Calculated properties

amorphous InGaZnO4 of low density (4.75 g/cm³), Ga atom (bonded to 4 O; 3.67 Å from the defect) at an O vacancy (charge 0; the missing O was bonded to 3 In and 1 Ga; nearest metals In at 2.0 Å, Ga at 2.0 Å, In at 2.2 Å, In at 2.5 Å and Zn at 3.5 Å) | r²SCAN (remark: not checked against measurements; a learned potential made the glass; with the core hole its sign may differ) | Ga 1s binding energy shift in the initial-state approximation, relative to the Ga mean in the pristine film -0.72 eV | initial-state ΔBE(Ga 1s) vs. the same atom without the defect -0.02 eV